## O vacancy in low-density a-InGaZnO₄ (density 5.53 g/cm³)
HISS + transition-state theory with r2SCAN prefactors results
remark: a learned potential made the glass; not checked against measurements
standard deviation over samples of the activation energy of the defect's diffusivity (charge +2, 100 to 400 °C): 0.17 eV